{"compound": "AuCu4Co3Ru", "space_group": "Imm2", "method": "PET-OMat-S (machine-learned potential)", "remark": "doubtful: the cell and its end members may not have kept one structure", "mixing energy relative to RuCu4Au4 and RuCo4Cu4 in the I4/mmm structure [meV per atom]": 34.26}
{"compound": "Sn5Ge8Si", "space_group": "Cm", "system": "neutral Ge vacancy defect (site 1 of 8), supercell of 42 atoms", "method": "HSE06", "density of electronic states g(E) within roughly 0.4 eV on either side of the Fermi level [states/eV per atom]": 0.143}
{"compound": "GaZnAg3Mg(0 0 1)", "space_group": "P2_1/m", "system": "thickness t = 8.9 Å", "method": "r²SCAN", "density of electronic states g(E) within roughly 0.2 eV on either side of the Fermi level [states/eV per atom]": 0.298}
{"compound": "Bi2LiK2Cs3", "space_group": "R-3m", "method": "HSE06", "average electron effective mass [m0]": 0.14}
{"compound": "Sn2Au3AgS4Te2", "space_group": "P1", "method": "PBEsol", "average electron effective mass [m0]": 0.24}
{"compound": "β-TaNO", "space_group": "P21/c", "system": "(110) surface, 10.5 Å film", "method": "HSE06", "E_surf [J/m^2]": 1.80}
{"compound": "NbRb3Se3Te", "space_group": "R3m", "system": "neutral Nb vacancy defect, supercell of 32 atoms", "method": "PBEsol", "cell spin magnetic moment [μ_B]": 1, "largest local spin magnetic moment μ_spin [μ_B]": 0.223}
{"compound": "Sb4Te3", "space_group": "R-3m", "system": "substitutional Fe on the Sb site (site 2 of 4), 1/32 substitution", "method": "r2SCAN+rVV10", "remark": "doubtful: the moment doesn't fit the electron count, so bands are partly filled on this k-mesh", "calculated energy gap between occupied and unoccupied states [eV]": 0.000}